At the hybrid DFT (HSE06) level, O on As's site in free-standing monolayer arsenene (buckled honeycomb) (remark: such sites, shapes and spins missed their lab check) shows a net spin moment (charge -1) of 0.0 μB, a distance from the O atom to its nearest neighbour, As (charge -1) of 1.84 Å and a Bader charge of the O atom (charge -1) of -1.19 e. According to DFT (r2SCAN), the (1 1 12)[1-10] symmetric tilt grain boundary in C11b WSi2 (remark: not checked against measurements) has a work of separation of 2.84 J/m². According to r2SCAN+rVV10, non-polar orthorhombic (Pbcn) HfO2 with Sr on 3.12% of the cation sites and compensating vacancies on 1.56% of the O sites (stress-free, one quasi-random Hf31SrO63 cell) (remark: not checked against measurements) has a calculated band gap (counting any defect levels) of 4.2 eV. At the hybrid DFT (HSE06) level, self-trapped holes (a peroxide at charge +2) in amorphous Ga-Zn oxide (Ga:Zn = 1:1) (on atoms within a few Å of an O site at the top of the valence band, originally bonded to Zn at 1.90 Å, Zn at 1.91 Å, Zn at 1.93 Å, Fermi level at the conduction band minimum, against the perfect film) (remark: a learned potential made the glass; not checked against measurements, and a related check on crystals missed; one site in one model) shows a formation energy (charge +2) of 4.43 eV. At the ωB97X-D3(BJ) level, the product complex of the gas-phase silylation Ru(Me-amd)2(CO)2 + SiH4 → Ru(Me-amd)(SiH3)(CO)2 + HMe-amd (singlet; HMe-amd: N,N'-dimethylacetamidine, Me-amd: N,N'-dimethylacetamidinate) shows a H-N distance (bond that the reaction forms) of 1.02 Å and a H-N Mayer bond order (bond that the reaction forms) of 0.93. At the HSE06 on r2SCAN geometries level, an O atom (bonded to 2 In and 3 Zn; 2.82 Å from the defect) at interstitial H (charge -1; as H on metal; nearest metals Zn at 1.8 Å, Zn at 1.9 Å, In at 2.1 Å, Zn at 2.9 Å and Zn at 3.0 Å) in non-crystalline In-Zn oxide of metal composition In:Zn = 1:3 (remark: such values missed their lab check; a learned potential made the glass; usually not the lowest form at this charge; the sign means little, as η is near 1) shows a quadrupole coupling C_Q of ¹⁷O of 2.10 MHz. According to ωB97M(2)//PBE0-D3(BJ), the gas-phase reaction RhHI2 → RhI + HI (remark: not checked against measurements; a ground state's spin is unsure; spin-orbit coupling is treated only roughly) has a reaction enthalpy at 298 K of 173.7 kJ/mol. According to hybrid DFT (HSE06), a substitutional C impurity at the N site (CN) in monoclinic ordered Sc0.125Al0.875N (Cm) (ordered alloy, site 4b, coordination 3 Al + 1 Sc, mean host bond length 1.91 Å, pure-element chemical potentials) (remark: an unsure finite-size correction; not checked against measurements) has a formation energy with Fermi level at valence band top (charge +5) of 1.24 eV. At the RPBE on rescaled r2SCAN geometries level, O bound to the Ta vacancy in cubic tantalum carbide (Fm-3m) (remark: not checked against measurements) shows a log10 of the vacancies per host atom needed to trap half of the O (100 °C) of -42.7, a log10 of the vacancies per host atom needed to trap half of the O (400 °C) of -24.3 and a log10 of the vacancies per host atom needed to trap half of the O (800 °C) of -15.8. At the r2SCAN+rVV10 level, an isolated slab with 8 metal-atom layers built from bulk P21/c HfO2 in the (-101) orientation (1 O removed per 35 Å² of each surface, with 2 Cl added in place of each) (remark: not checked against measurements) shows a mean bond length in cation layer 1 (counted from the surface, mean of both faces) of 2.176 Å, a mean bond length in cation layer 2 (counted from the surface, mean of both faces) of 2.125 Å, a mean bond length in cation layer 3 (counted from the surface, mean of both faces) of 2.125 Å and a mean bond length in cation layer 4 (counted from the surface, mean of both faces) of 2.125 Å. At the r2SCAN+rVV10 level, HCl adsorbed on α-cristobalite SiO2(101) with 4.9 Si-CH3 per nm² (associative (non-dissociative) adsorption at 0.61 nm⁻²) shows a shortest hydrogen bond (Cl-H···O, from the adsorbate's H to the acceptor) of 1.86 Å and a largest change in Cl-H bond length on adsorption of 0.026 Å. At the DFT (r2SCAN) level, a C interstitial (C_i) in 4H-silicon carbide (P63mc) (4H structure, charge state -2, at the carbon site coordinated by 4 silicon atoms at 1.89 Å) (remark: such values missed their lab check; the frozen core may make Si's shifts 10 to 20% too large) shows an initial-state Si 2p binding-energy shift from the perfect crystal (one atom 1.7 Å from the defect's centre) of -1.92 eV, an initial-state Si 2p binding-energy shift from the perfect crystal (one atom 1.9 Å from the defect's centre) of -1.07 eV, an initial-state Si 2p binding-energy shift from the perfect crystal (one atom 2.0 Å from the defect's centre) of -1.00 eV, an initial-state Si 2p binding-energy shift from the perfect crystal (one atom 2.2 Å from the defect's centre) of -1.01 eV, an initial-state Si 2p binding-energy shift from the perfect crystal (one atom 2.9 Å from the defect's centre) of -1.12 eV and an initial-state Si 2p binding-energy shift from the perfect crystal (one atom 3.2 Å from the defect's centre) of -0.60 eV. At the r2SCAN + Boltzmann transport with a constant relaxation time level, L12 Al3Sc (Pm-3m) (r2SCAN structure) (remark: this method missed its lab check on Hall coefficients for a constant mean free path) shows an ordinary weak-field Hall coefficient at 295 K (negative if electron-like) of -2.69 ×10⁻¹⁰ m³/C. According to rev-vdW-DF2, an adlayer of MoCp on Mo/N-terminated β-Mo2N(001) (periodic surface cell of 1.08 square nanometres) has a work function (4.6 per nm²) of 3.39 eV and a mean Bader charge per adsorbate (4.6 per nm²) of -0.02 e. At the PBE0-D3(BJ)//ωB97X-D3(BJ) level, the gas-phase dissociative ionization e⁻ + HfF4(PMe3) → HfF3(PMe3) + F⁺ + 2 e⁻ (remark: not checked against measurements) shows a thermochemical threshold energy at 0 K of 24.21 eV. According to detailed balance with unit sticking on optB88-vdW//rev-vdW-DF2, the SiH3CH3–NiSi(010) adsorption system (nickel/silicon surface termination, Miller indices in the b < a < c setting) (remark: the same calculation in rev-vdW-DF2 missed its lab check on binding energies) has a log10 of the desorption rate constant in s⁻¹ (200 °C) of 8.5, a log10 of the desorption rate constant in s⁻¹ (300 °C) of 9.9 and a log10 of the desorption rate constant in s⁻¹ (400 °C) of 10.8.